Computed values

With GGA-PBEsol, we obtain for RbI3 (I4/mmm) a formation energy of -0.8 eV/atom. Experiment gives RbI3 (orthorhombic, Pnma) a formation enthalpy of -345 kJ/mol.

Calculations on AsBeCu (#194) with GGA-PBE yield a formation energy of 0.2 eV/atom.

Calculations on AlCdInTe<sub>4</sub> (#82) with LAK (remark: doubtful: it includes the strain energy of another functional's geometry) yield a formation energy of -0.5 eV/atom.

Calculations on Li<sub>2</sub>NbO<sub>6</sub>Ta (#146) with TPSS (remark: doubtful: it includes the strain energy of another functional's geometry) yield a formation energy of -2.6 eV/atom.

Calculations on CdGe2SiS5 (Cm) with GGA-PBE yield a formation energy of -0.3 eV/atom.

Calculations on CuPt-ordered AsIn<sub>2</sub>Sb with LDA yield a formation energy of -0.1 eV/atom.

Calculations on Ge<sub>3</sub>Ir<sub>6</sub>Si<sub>3</sub>Zr (#187) with r²SCAN yield a formation energy of -0.4 eV/atom.

With PBE+U, we obtain for GeNiO<sub>4</sub>Zn (#62) a formation energy of -1.8 eV/atom.

Calculations on CdCoO<sub>3</sub> (#123) (initial structure: P4/mbm) with LAK (remark: doubtful: it includes the strain energy of another functional's geometry) yield a formation energy of -1.0 eV/atom.

Calculations on MnFeAs (P-62m) with PET-OMat-S (machine-learned potential) yield a formation energy of -0.2 eV/atom.

Calculations on SrCaSn2O6 (Pmma) (Pmma order with 33% unlike pairs) with r²SCAN yield a formation energy of -2.5 eV/atom.

Calculations on ScHgInC2 (P-4m2) with optB88-vdW yield a formation energy of 0.9 eV/atom.

With MACE-MPA-0 (machine-learned potential), we obtain for Hf2SnSiO8 (Imm2) a formation energy of -2.9 eV/atom.

With optB88-vdW, we obtain for SnTh<sub>2</sub> (#140) (remark: doubtful: it includes the strain energy of another functional's geometry) a formation energy of -0.4 eV/atom.

With GGA-PBE, we obtain for AlBIn<sub>2</sub>N<sub>4</sub> (#8) a formation energy of -0.1 eV/atom.

With LDA, we obtain for BaO<sub>6</sub>PbTi<sub>2</sub> (#25) (remark: doubtful: it includes the strain energy of another functional's geometry) a formation energy of -3.0 eV/atom.

With TPSS, we obtain for NaSb<sub>2</sub> (#12) (remark: doubtful: it includes the strain energy of another functional's geometry) a formation energy of -0.2 eV/atom.

With r²SCAN, we obtain for Cd<sub>5</sub>HgS<sub>6</sub> (#8) a formation energy of -0.7 eV/atom.

Calculations on SeTi (#194) with GGA-PBEsol yield a formation energy of -1.2 eV/atom. Experiment gives SeTi (phase not stated) a formation enthalpy of -222 kJ/mol, or -1.15 eV/atom (298.15 K, provisional value, uncertainty 42 kJ/mol, phase homogeneity range uncertain, calorimetry).

With GGA-PBE, we obtain for Hf<sub>2</sub>NbO<sub>8</sub>Ti (#115) a formation energy of -3.1 eV/atom.

With r²SCAN, we obtain for Ba<sub>2</sub>O<sub>6</sub>SnZr (#123) a formation energy of -3.1 eV/atom.

Calculations on CsLaNb2O7 (P4/mmm) with GGA-PBE yield a formation energy of -2.9 eV/atom.

With PBE+U, we obtain for Gd2Ir5NiC2 (P4/mbm) a formation energy of 0.0 eV/atom.

Calculations on GeO<sub>8</sub>PbSi<sub>2</sub> (#156) with revTPSS (remark: doubtful: it includes the strain energy of another functional's geometry) yield a formation energy of -1.8 eV/atom.